Computed values

compound & symmetry & theory & result \\
\hline
triclinic Bi2ZnF12 & P-1 & r²SCAN+rVV10 & hole mass 6° off [1−10] 7.4 m0; hole mass 12° off [110] 30 m0 \\
orthorhombic KSr2Cd2Sb3 & Pnma & HSE06 hybrid DFT & calculated lowest direct bandgap 0.66 eV; calculated energy gap including spin-orbit interaction 0.45 eV; calculated min. direct gap (incl. SOC) 0.45 eV \\
CoNiGa2 & Fm-3m & r2SCAN meta-GGA & Co–Ga nearest-neighbor distance 2.49 Å; Ni–Ga nearest-neighbor distance 2.49 Å \\
tetragonal NiPt9Cu2 & P4/mmm & r2SCAN meta-GGA & formation energy per atom -0.1 eV atom⁻¹ \\
rhombohedral Cu3Mn3S8 & R-3m & HSE06 hybrid DFT & calculated band gap in one spin channel 1.51 eV \\
tetragonal FeAu2 & I4/mmm & r2SCAN meta-GGA & net magnetic moment μ 0.0 μB per atom \\
rhombohedral CrSnS2 & R-3m & r2SCAN meta-GGA & cell volume per atom 21 Å³/atom \\
tetragonal Ca2In8Al & P4/mmm & r2SCAN meta-GGA & formation energy per atom -0.3 eV atom⁻¹ \\
monoclinic Ce2Sm2C2I2Br3 & C2/m & r²SCAN+rVV10 & formation energy per atom -1.5 eV atom⁻¹ \\
tetragonal La2Zn3Ga4Sn & P-4m2 & r2SCAN meta-GGA & energy width ΔE of the hyperbolic window 0.00 eV; average interband ε₂ between 800 and 2500 nm 49 \\
trigonal LiPbUCl6 & P-31c & r²SCAN+U & effective mass of electrons 1.60 m0 \\
NaCo2F6 & C2/m & r²SCAN+U & m*_h,a 20 m0; effective hole mass parallel to b 48 m0 \\